Crystal & Space group & System & Theory & Upper cut-off frequency enclosing 50% of the integrated spectral thermal conductivity κ(ω) for 100 nm grains [cm^-1] & Upper cut-off frequency enclosing 90% of the integrated spectral thermal conductivity κ(ω) for 100 nm grains [cm^-1] \\
\hline
ZnScInS₄ & #74 & 300 K & DFT (r2SCAN) & 54 & 181 \\